binary-encounter-Bethe (BEB) theory on G0W0 levels//ωB97X-D3(BJ) predicts that gaseous AcOMe (name: methyl acetate) (remark: not checked against measurements) has a total electron ionization cross section at 100 eV of 10.7 Å², a total electron ionization cross section at 200 eV of 8.88 Å², a total electron ionization cross section at 500 eV of 5.40 Å² and a total electron ionization cross section at 1000 eV of 3.32 Å². binary-encounter-Bethe (BEB) theory on G0W0 levels//ωB97X-D3(BJ) gives gaseous SiOFBr (name: bromofluorooxosilicon) (remark: not checked against measurements) a total electron ionization cross section at 100 eV of 8.73 Å², a total electron ionization cross section at 200 eV of 7.18 Å², a total electron ionization cross section at 500 eV of 4.34 Å² and a total electron ionization cross section at 1000 eV of 2.66 Å². binary-encounter-Bethe (BEB) theory on G0W0 levels//ωB97X-D3(BJ) predicts that gaseous B(NCO)3 (name: tris(isocyanato)borane) (remark: not checked against measurements) has a total electron ionization cross section at 100 eV of 14.7 Å², a total electron ionization cross section at 200 eV of 12.6 Å², a total electron ionization cross section at 500 eV of 7.83 Å² and a total electron ionization cross section at 1000 eV of 4.86 Å². binary-encounter-Bethe (BEB) theory on G0W0 levels//ωB97X-D3(BJ) gives gaseous RhClBr (name: bromochlororhodium) (remark: not checked against measurements) a total electron ionization cross section at 100 eV of 12.8 Å², a total electron ionization cross section at 200 eV of 10.1 Å², a total electron ionization cross section at 500 eV of 5.90 Å² and a total electron ionization cross section at 1000 eV of 3.57 Å². binary-encounter-Bethe (BEB) theory on G0W0 levels//ωB97X-D3(BJ) predicts that gaseous TiH4 (name: titanium tetrahydride) (remark: not checked against measurements) has a total electron ionization cross section at 100 eV of 5.66 Å², a total electron ionization cross section at 200 eV of 4.44 Å², a total electron ionization cross section at 500 eV of 2.60 Å² and a total electron ionization cross section at 1000 eV of 1.58 Å². binary-encounter-Bethe (BEB) theory on G0W0 levels//ωB97X-D3(BJ) predicts that gaseous W(CF3)Cl5 (name: pentachloro(trifluoromethyl)tungsten) (remark: not checked against measurements) has a total electron ionization cross section at 100 eV of 25.4 Å², a total electron ionization cross section at 200 eV of 20.7 Å², a total electron ionization cross section at 500 eV of 12.4 Å² and a total electron ionization cross section at 1000 eV of 7.58 Å². binary-encounter-Bethe (BEB) theory on G0W0 levels//ωB97X-D3(BJ) predicts that gaseous SnCl3(NH2) (name: amidotrichlorotin) (remark: not checked against measurements) has a total electron ionization cross section at 100 eV of 15.4 Å², a total electron ionization cross section at 200 eV of 11.8 Å², a total electron ionization cross section at 500 eV of 6.75 Å² and a total electron ionization cross section at 1000 eV of 4.04 Å². binary-encounter-Bethe (BEB) theory on G0W0 levels//ωB97X-D3(BJ) gives gaseous YCl2Br (name: bromodichloroyttrium) (remark: not checked against measurements) a total electron ionization cross section at 100 eV of 14.6 Å², a total electron ionization cross section at 200 eV of 11.1 Å², a total electron ionization cross section at 500 eV of 6.28 Å² and a total electron ionization cross section at 1000 eV of 3.75 Å². binary-encounter-Bethe (BEB) theory on G0W0 levels//ωB97X-D3(BJ) predicts that gaseous Zn(OSiMe3)2 (name: bis(trimethylsiloxo)zinc) (remark: not checked against measurements) has a total electron ionization cross section at 100 eV of 30.6 Å², a total electron ionization cross section at 200 eV of 24.8 Å², a total electron ionization cross section at 500 eV of 14.9 Å² and a total electron ionization cross section at 1000 eV of 9.19 Å². binary-encounter-Bethe (BEB) theory on G0W0 levels//ωB97X-D3(BJ) predicts that gaseous SnH3(OSiMe3) (name: trihydrido(trimethylsiloxo)tin) (remark: not checked against measurements) has a total electron ionization cross section at 100 eV of 18.9 Å², a total electron ionization cross section at 200 eV of 14.6 Å², a total electron ionization cross section at 500 eV of 8.40 Å² and a total electron ionization cross section at 1000 eV of 5.05 Å². binary-encounter-Bethe (BEB) theory on G0W0 levels//ωB97X-D3(BJ) gives gaseous CH2FCH=CH2 (name: 3-fluoropropene) (remark: not checked against measurements) a total electron ionization cross section at 100 eV of 8.56 Å², a total electron ionization cross section at 200 eV of 7.09 Å², a total electron ionization cross section at 500 eV of 4.31 Å² and a total electron ionization cross section at 1000 eV of 2.65 Å². binary-encounter-Bethe (BEB) theory on G0W0 levels//ωB97X-D3(BJ) gives gaseous GeH(OMe)3 (name: trimethoxygermane) (remark: not checked against measurements) a total electron ionization cross section at 100 eV of 17.4 Å², a total electron ionization cross section at 200 eV of 14.2 Å², a total electron ionization cross section at 500 eV of 8.53 Å² and a total electron ionization cross section at 1000 eV of 5.21 Å². binary-encounter-Bethe (BEB) theory on G0W0 levels//ωB97X-D3(BJ) predicts that gaseous Ti(OH)4 (name: tetrahydroxotitanium) (remark: not checked against measurements) has a total electron ionization cross section at 100 eV of 11.9 Å², a total electron ionization cross section at 200 eV of 10.2 Å², a total electron ionization cross section at 500 eV of 6.40 Å² and a total electron ionization cross section at 1000 eV of 3.98 Å². binary-encounter-Bethe (BEB) theory on G0W0 levels//ωB97X-D3(BJ) predicts that gaseous CHCl2I (name: dichloroiodomethane) (remark: not checked against measurements) has a total electron ionization cross section at 100 eV of 13.5 Å², a total electron ionization cross section at 200 eV of 10.2 Å², a total electron ionization cross section at 500 eV of 5.74 Å² and a total electron ionization cross section at 1000 eV of 3.42 Å². binary-encounter-Bethe (BEB) theory on G0W0 levels//ωB97X-D3(BJ) gives gaseous SiF3(OAc) (name: (acetato)trifluorosilane) (remark: not checked against measurements) a total electron ionization cross section at 100 eV of 12.6 Å², a total electron ionization cross section at 200 eV of 11.1 Å², a total electron ionization cross section at 500 eV of 7.13 Å² and a total electron ionization cross section at 1000 eV of 4.48 Å². binary-encounter-Bethe (BEB) theory on G0W0 levels//ωB97X-D3(BJ) predicts that gaseous Hf(OH)4 (name: tetrahydroxohafnium) (remark: not checked against measurements) has a total electron ionization cross section at 100 eV of 12.7 Å², a total electron ionization cross section at 200 eV of 10.8 Å², a total electron ionization cross section at 500 eV of 6.67 Å² and a total electron ionization cross section at 1000 eV of 4.13 Å². binary-encounter-Bethe (BEB) theory on G0W0 levels//ωB97X-D3(BJ) gives gaseous H3PO4 (name: phosphoric acid) (remark: not checked against measurements) a total electron ionization cross section at 100 eV of 9.80 Å², a total electron ionization cross section at 200 eV of 8.44 Å², a total electron ionization cross section at 500 eV of 5.28 Å² and a total electron ionization cross section at 1000 eV of 3.28 Å². binary-encounter-Bethe (BEB) theory on G0W0 levels//ωB97X-D3(BJ) predicts that gaseous SiH2Et2 (name: diethylsilane) (remark: not checked against measurements) has a total electron ionization cross section at 100 eV of 15.7 Å², a total electron ionization cross section at 200 eV of 12.1 Å², a total electron ionization cross section at 500 eV of 6.91 Å² and a total electron ionization cross section at 1000 eV of 4.14 Å². binary-encounter-Bethe (BEB) theory on G0W0 levels//ωB97X-D3(BJ) predicts that gaseous ZrOBr2 (name: dibromooxozirconium) (remark: not checked against measurements) has a total electron ionization cross section at 100 eV of 13.6 Å², a total electron ionization cross section at 200 eV of 10.6 Å², a total electron ionization cross section at 500 eV of 6.13 Å² and a total electron ionization cross section at 1000 eV of 3.69 Å². binary-encounter-Bethe (BEB) theory on Hartree-Fock orbitals with an ωB97M-V threshold gives gaseous WCl5(OtBu) (name: (tert-butoxo)pentachlorotungsten) (remark: not checked against measurements) a total electron ionization cross section at 100 eV of 29.4 Å², a total electron ionization cross section at 200 eV of 23.4 Å², a total electron ionization cross section at 500 eV of 13.7 Å² and a total electron ionization cross section at 1000 eV of 8.29 Å².